With DFT-r2SCAN, we obtain for a Ge–vacancy defect pair (Ge_Al–V_N) in 2H-AlN (charge -2) (remark: such values missed their lab check, which had only other elements) a mean Al 2p BE shift vs. defect-free bulk in the initial-state approximation (2 atoms 3.4 Å from the defect centre, lower-valued of 2 groups at this distance) of -1.21 eV, an initial-state Al 2p core-level binding energy shift relative to the pristine crystal for an atom 3.4 Å from the defect center (higher value of 2 inequivalent site types at that distance) of -0.79 eV and an initial-state Al 2p core-level shift ΔEB with respect to the perfect crystal for the atom at 3.6 Å from the defect centre of -1.17 eV.

With DFT-r2SCAN, we obtain for a Be–O defect pair (Be_Al–O_As) in cubic AlAs (charge 0) (remark: such values missed their lab check, which had only other elements; one k-point can split like atoms by about 0.3 eV) an average change in aluminum 2p binding energy from its perfect-crystal value for 3 atoms 2.8 Å from the defect center (initial-state approximation) of 0.79 eV and an average change in aluminum 2p binding energy from its perfect-crystal value for 3 atoms 5.1 Å from the defect center (initial-state approximation) of -0.07 eV.

Calculations on a La–Y defect pair (La_Al–Y_Al) in sapphire (Al2O3) (charge 0) with DFT-r2SCAN (remark: such values missed their lab check, which had only other elements) yield an initial-state Al 2p core-level shift ΔEB with respect to the perfect crystal for the atom at 4.2 Å from the defect centre of -0.14 eV.